Compound	System	Theory	Remark	net areal density of Rh atoms added per cycle at 300 °C [atoms/nm²]	net areal density of Rh atoms added per cycle at 400 °C [atoms/nm²]
thermal ALD of Rh on Rh(111) from Rh(acac)3, then AlH3(N(CH3)3)	doses: 10 Pa for 2 s then 100 Pa for 10 s, with 5 s purges, acac: acetylacetonate	a mean-field microkinetic model on r2SCAN+rVV10//rev-vdW-DF2 (worse than guessing on published processes)	this model missed its lab check; the model has no sink for the precursor's carbon, so any that stays limits growth; the slab's lower magnetic state isn't used; the cycles deposit an excess of the co-reactant's metal, with solid RhAl favoured; the co-reactant alone keeps depositing its own metal	0.00	0.00